PBEsol predicts that Cu2MgSiTe4 (space group I-42m) (remark: without LO-TO splitting) has a top optical phonon of 352 cm-1.
optB88-vdW predicts that KH<sub>2</sub>I (space group Pmmn) (remark: without LO-TO splitting) has a top optical phonon of 4291 cm-1.
AM05 gives Ca<sub>3</sub>N<sub>2</sub> (calcium nitride) (space group P-3m1) (remark: without LO-TO splitting) a top optical phonon of 409 cm-1.
PET-MAD-S 1.6 (machine-learned potential) gives Al<sub>7</sub>P<sub>2</sub>Bi<sub>3</sub>Sb<sub>2</sub> (space group R3m) (remark: without LO-TO splitting) a top optical phonon of 420 cm-1.